DFT results

Crystal & Symmetry & System & Functional & Largest local spin magnetic moment μ_spin [Bohr magnetons] \\
\hline
potassium chromite (KCrO₂) & C2/m & - & SCAN & 2.802 \\
Mn2SeTe & P-6m2 & -3.6% uniaxial strain along [0001] & LAK & 4.151 \\